crystal; system; theory; remark; log10 of the ratio of the uptake rate on Ru(0001) to that on SiOCH at 150 °C; log10 of the ratio of the uptake rate on Ru(0001) to that on SiOCH at 250 °C; log10 of the ratio of the uptake rate on Ru(0001) to that on SiOCH at 350 °C
pristine Ru(0001) against a methylated amorphous SiO2 model of SiOCH bearing 2.8 Si-CH3 and 1.4 OH groups per nm²; "initial uptake of (ethylcyclopentadienyl)(pyrrolyl)ruthenium after the inhibitor acetic acid (100 Pa; a full layer wherever it stays), precursor at 10 Pa"; transition-state theory on r2SCAN+rVV10 (no better than guessing on published processes); "this method missed its lab check on sticking probabilities; first steps on ideal surfaces, not a film's selectivity; one patch of a glass that a learned potential made; the slab may have a lower form; this approach missed its lab check on selectivity; uptake on Ru(0001) is rough; uptake on SiOCH may be too low"; -55.6; -45.9; -39.2